Calculated properties

film of TaB(001) (Cmcm) on ScB12(111) (Fm-3m)
functional: r2SCAN+rVV10
work of separation per unit area: 4.82 J/m²
d_min (film–substrate): 1.73 Å
ΔΦ (TaB relative to ScB12): -1.95 eV

V2O5(001)–Ag(111) interface
functional: r2SCAN+rVV10
remark: this method failed a lab check: a work of adhesion's change between two substrates
interface separation energy: 0.83 J/m²
effective work of adhesion min(W_sep, 2γ_metal): 0.83 J/m²
contact angle θ: 109 deg